Calculated properties

the Li-Ru-Ga compound LiRuGa<sub>2</sub> (space group Fm-3m) was studied in DFT (r2SCAN), where its unscreened free-carrier plasma energy ħω_p equals 6.72 eV, its lowest volume plasmon energy E<sub>p</sub> equals 3.78 eV, its transparency window width above the plasmon energy equals 0.00 eV, its LSPR quality factor −ε′/ε″ (λ = 633 nm) equals 0.43, its opaque-surface solar absorptance α<sub>sol</sub> equals 32 % and its light transmittance τ<sub>v</sub> of a 10 nm layer equals 26 %.

Within r2SCAN+rVV10, C<sub>15</sub>H<sub>15</sub>N<sub>3</sub>O<sub>3</sub>S (space group P-1) is found to have a m<sub>e</sub>* (DOS) of 5.9 m0, an effective density of states for electrons at T = 300 K of 3.6e+20 cm^-3, an E<sub>CB2</sub> − E<sub>CB1</sub> of 0.15 eV, a hole mass of 11 m0, a valence-band density-of-states effective mass of 7.6 m0 and a valence-band effective DOS at 300 K of 5.3e+20 cm^-3.

the lanthanum nickel silicide LaNi<sub>6</sub>Si<sub>4</sub> (space group P-6m2) was studied in DFT (r2SCAN), where its Ni–Si nearest-neighbor distance equals 2.32 Å and its La–Si nearest-neighbor distance equals 2.99 Å.

Sc5Ag4Ga (space group P4/mmm) was studied in DFT (r2SCAN), where its imaginary dielectric function ε<sub>2</sub> (interband only) at 0.5 eV equals 76, its imaginary dielectric function ε<sub>2</sub> (interband only) at 0.75 eV equals 21, its imaginary dielectric function ε<sub>2</sub> (interband only) at 1 eV equals 16, its imaginary dielectric function ε<sub>2</sub> (interband only) at 1.25 eV equals 15, its imaginary dielectric function ε<sub>2</sub> (interband only) at 1.5 eV equals 14 and its imaginary dielectric function ε<sub>2</sub> (interband only) at 2 eV equals 9.7.

Pt4AgAu4 (space group I4/mmm) was studied in DFT (r2SCAN), where its real permittivity ε′ at 633 nm equals -11 and its imaginary part of the dielectric function at 633 nm equals 19.

Within DFT (r2SCAN), LiBa4CuO4(CO3)2 (space group I-42m) is found to have an electronic band gap at the r2SCAN level without SOC of 1.43 eV.

CrTa<sub>2</sub>Se<sub>2</sub>S<sub>4</sub> (space group R3m) was studied in r2SCAN+rVV10, where its V/N equals 19.9 Å³ per atom.

Within r2SCAN+U, La2CoCrO6 (space group P21/c) is found to have a depth of the other spin channel's band edge below the valence band maximum of 0.95 eV and a spin splitting between the conduction band edges of 0.26 eV.

Within DFT (r2SCAN), CsVO(SO<sub>4</sub>)<sub>2</sub> (space group P2<sub>1</sub>/c) is found to have a CBM effective mass of 10.00 m0.

Within DFT (r2SCAN), the Mg-Zr-Pd compound Mg<sub>3</sub>ZrPd<sub>4</sub> (space group P4/mmm) is found to have an imaginary dielectric function ε<sub>2</sub> (interband only) at 0.5 eV of 118, an imaginary dielectric function ε<sub>2</sub> (interband only) at 0.75 eV of 55, an imaginary dielectric function ε<sub>2</sub> (interband only) at 1 eV of 30, an imaginary dielectric function ε<sub>2</sub> (interband only) at 1.25 eV of 21, an imaginary dielectric function ε<sub>2</sub> (interband only) at 1.5 eV of 14 and an imaginary dielectric function ε<sub>2</sub> (interband only) at 2 eV of 10.

Within r2SCAN+rVV10, K3AcBi2S6 (space group C2/m) is found to have an electron effective mass along a of 0.62 m0, an electron effective mass along [010] of 0.66 m0 and a m<sub>e</sub>* (⊥ ab) of 7.7 m0.

Within DFT (r2SCAN), the Pd-Ag-Au compound Pd<sub>3</sub>Ag<sub>3</sub>Au<sub>2</sub> (space group Pmmm) is found to have an E<sub>form</sub> of -0.11 eV atom⁻¹.

Within DFT (r2SCAN), the Cr-Ga compound CrGa<sub>4</sub> (space group Im-3m) is found to have a Cr 3d PDOS per atom integrated over occupied states of 5.6, a Cr 3d-band center vs. E<sub>F</sub> (occupied states) of -1.29 eV, a Ga 4s PDOS per atom integrated over occupied states of 1.1, a Ga 4s-band center vs. E<sub>F</sub> (occupied states) of -5.78 eV, a Ga 4p PDOS per atom integrated over occupied states of 1.9 and a Ga 4p-band center vs. E<sub>F</sub> (occupied states) of -3.04 eV.

Cs2LiTiCl6 (space group Immm) was studied in r2SCAN+U+rVV10 shifted to the HSE06 gap, where its refractive index for 589 nm light polarised parallel to the a-axis equals 1.84, its refractive index n<sub>b</sub> at 589 nm equals 1.83 and its refractive index n<sub>c</sub> at 589 nm equals 1.81.

Within r2SCAN+rVV10, tetragonal Pb2Cu(OH)2Cl3 (space group I41/acd) is found to have an effective hole mass parallel to the ab plane of 15 m0 and a hole eff. mass (c direction) of 1.1 m0.

Within DFT (r2SCAN), the Ca-Rh-Pd-Sn compound Ca<sub>2</sub>Rh<sub>3</sub>PdSn<sub>4</sub> (space group P-4m2) is found to have a Ca 3d projected DOS at the Fermi level (states/eV per Ca atom) of 0.46, a Rh 4d projected DOS at the Fermi level (states/eV per Rh atom) of 0.77, a Pd 4d projected DOS at the Fermi level (states/eV per Pd atom) of 0.40, a Sn 5s projected DOS at the Fermi level (states/eV per Sn atom) of 0.062 and a Sn 5p projected DOS at the Fermi level (states/eV per Sn atom) of 0.57.

rock-salt HoSe (space group Fm-3m) was studied in DFT (r2SCAN), where its average Bader charge of Ho equals 1.61 e and its average Bader charge of Se equals -1.61 e.

Within DFT (r2SCAN), MnPt<sub>7</sub>Ge<sub>2</sub>Bi<sub>2</sub> (space group I4/mmm) is found to have a magnetic moment per atom of 0.00 μ_B/atom.

NaBaCe<sub>2</sub>(CO<sub>3</sub>)<sub>4</sub>F (space group P6<sub>3</sub>/mmc) was studied in r2SCAN+U, where its depth of the other spin channel's band edge below the valence band maximum equals 1.75 eV and its spin splitting between the conduction band edges equals 0.89 eV.

Within DFT (r2SCAN), the magnesium zirconium titanium nitride MgZr<sub>2</sub>TiN (space group P4/mmm) is found to have an imaginary dielectric function ε<sub>2</sub> (interband only) at 3 eV of 15 and an imaginary dielectric function ε<sub>2</sub> (interband only) at 5 eV of 5.9.

Within DFT (r2SCAN), ScVO<sub>2</sub>(SeO<sub>3</sub>)<sub>2</sub> (space group P2<sub>1</sub>/c) is found to have an E<sub>form</sub> of -1.95 eV atom⁻¹.

Within r2SCAN+rVV10, Fr<sub>3</sub>O<sub>4</sub>At (space group Imm2) is found to have a CBM effective mass of 1.10 m0.

GdCu3(OH)6Cl3 (space group P-3m1) was studied in DFT (r2SCAN), where its m<sub>e</sub>* (DOS) equals 10 m0, its effective density of states for electrons at T = 300 K equals 8.4e+20 cm^-3, its separation between the lowest conduction band and the next one of the same spin equals 0.08 eV, its hole mass equals 39 m0, its valence-band density-of-states effective mass equals 16 m0 and its valence-band effective DOS at 300 K equals 1.6e+21 cm^-3.

Within DFT (r2SCAN), Co2Ni4Zn (space group C2/m) is found to have an average Bader volume of Co of 10.6 Å3, an average Bader volume of Ni of 11.1 Å3 and an average Bader volume of Zn of 10.7 Å3.